{"compound": "ordered AlAs0.5Sb0.5", "space_group": "P3m1", "system": "Sb-site Ge (GeSb), 1 in 9", "method": "PBE", "energy of substitution [eV]": 0.56}